DFT results

- Nb5Pt3O (P63/mcm), neutral Pt-on-Nb antisite (8-fold site), 36-atom cell: r2SCAN meta-GGA average outward displacement of the defect's nearest neighbors 0.013 Å, maximum host-atom displacement Δr_max 0.039 Å
- ReFeP (Pnma), (010) surface, 5.6 Å film: r2SCAN meta-GGA density of states within about 0.2 eV of the Fermi energy 0.801 states/eV per atom, spin polarisation near the Fermi level -15.07 %, maximum local spin moment 2.180 Bohr magnetons
- scheelite-type YVO4, Pt(V), 1-in-4 replacement: mBJ total magnetization of the cell 1 Bohr magnetons, maximum local spin moment 0.422 Bohr magnetons
- yttrium vanadium oxide Y2VO5 (C2/c), S(O) (site 2 of 5), 1-in-20 replacement: DFT (PBEsol) substitutional energy 2.84 eV
- Sb2S3, sheet: HSE06 hybrid DFT electron affinity 3.75 eV
- Ca-Ni-Ga compound Ca3Ni2Ga3 (C2/m): DFT (PBEsol) frequency of the lowest Γ-point optical mode (negative values denote imaginary frequencies) 27.86 cm^-1
- CrPd6Zn (Pmmm), Au substituting for Pd (next to 2 Cr, 8 Pd and 2 Zn), 1 in 24: BEEF-vdW density of states within about 0.4 eV of the Fermi energy 0.925 states/eV per atom, total magnetization of the cell 0.000 Bohr magnetons, maximum local spin moment 2.997 Bohr magnetons
- V-Mo compound V3Mo4 (R-3), neutral Vac(V), calculated in a cell of 28 atoms: HISS density of states within about 0.4 eV of the Fermi energy 0.623 states/eV per atom
- La-Y-Fe compound LaY2Fe9 (R-3m), neutral V(Fe) (site 1 of 3), 36-atom supercell, referenced to the pure elements: HSE06 hybrid DFT (remark: doubtful: it includes the strain energy of another functional's geometry) formation energy 1.64 eV
- Ru-Co-Cu-Al compound RuCo2CuAl4 (I4/mmm), (100) slab, t_film = 9.8 Å: r2SCAN meta-GGA density of states within about 0.2 eV of the Fermi energy 0.352 states/eV per atom, spin polarisation near the Fermi level -10.30 %, maximum local spin moment 1.331 Bohr magnetons
- B1 ScAs, (001) slab, t_film = 13.5 Å: SOGGA work function 4.31 eV
- VPt2S4Te2 (P-1), neutral Vac(Pt), 36-atom supercell, referenced to the pure elements: vdW-DF (remark: doubtful: it includes the strain energy of another functional's geometry) formation energy 2.18 eV
- niobium molybdenum germanide NbMoGe4 (C2/m), (110) slab, t_film = 9.3 Å: rev-vdW-DF2 density of states within about 0.2 eV of the Fermi energy 0.598 states/eV per atom
- Sc4In4Te3Se5 (Cm): r2SCAN meta-GGA formation enthalpy -1.22 eV per atom
- MgLa2Pd2 (P4/mbm), neutral La vacancy, 30-atom cell, from the pure elements: DFT (PBEsol) formation energy 3.17 eV
- In5GaTeSe5 (Cm): PBEsol+D3(BJ) (remark: doubtful: it includes the strain energy of another functional's geometry) formation enthalpy -0.37 eV per atom
- calcium hafnium oxide CaHfO3 (R-3), (11-20) slab, t_film = 5.5 Å: DFT (PBEsol) VBM depth below vacuum 5.98 eV
- ζ′-Au5Sn: MS1 density of states within about 0.4 eV of the Fermi energy 0.275 states/eV per atom
- SrCuCrS3 (P21/m), F substituting for S (next to 3 Cr), 16.7% F: PBEsol+DMFT maximum dynamically screened moment of a d shell in the paramagnetic state 3.936 Bohr magnetons, instantaneous d-shell moment (maximum over sites) 4.064 Bohr magnetons
- Ti-Al compound TiAl5 (C2/m), Ge(Al) (site 1 of 3), 1-in-30 replacement: HSE12s density of states within about 0.4 eV of the Fermi energy 0.470 states/eV per atom
- La4BiAs2 (P21/m), neutral Ne interstitial, 28-atom cell: DFT (PBEsol) density of states within about 0.4 eV of the Fermi energy 0.729 states/eV per atom
- GeNb2SiSb2 (P-4m2): optB86b-vdW density of states within about 0.4 eV of the Fermi energy 0.247 states/eV per atom
- Ca-Ag compound Ca2Ag, (10-10) film, thickness ~7 Å, Sr replacing the outermost Ca atoms: r2SCAN meta-GGA work function 2.48 eV
- Cs2NaLiGe2F12 (C2): PET-MAD-S 1.6+D3(BJ) (machine-learned potential) S-wave velocity of the polycrystalline material 1.784 km s⁻¹, Debye temperature from elastic constants 229.5 K